First-principles data

Crystal, Symmetry, Case, Method, Remark, Result
Mo₂ReS₅Se, -, "sheet, -1% uniaxial strain along a shortest lattice vector", GGA-PBE, -, "mean density of states in a window of roughly ±0.2 eV centred on EF 0.461 states/eV per atom; energy difference ΔE with respect to the unstrained lattice 1.086 meV per atom; in-plane uniaxial stress (+ tensile, − compressive) -0.950 N/m"
Hf2Nb3CN4, Cm, -, optB88-vdW, -, mean density of states in a window of roughly ±0.2 eV centred on EF 0.370 states/eV per atom
Ti₂NbTa₂C₅, Imm2, -, GGA-PBE, -, mean density of states in a window of roughly ±0.2 eV centred on EF 0.331 states/eV per atom
BaCd₂Sb₂, Cmc2₁, on the lattice of BaCa2Sb2, GGA-PBEsol, doubtful, mean density of states in a window of roughly ±0.2 eV centred on EF 0.119 states/eV per atom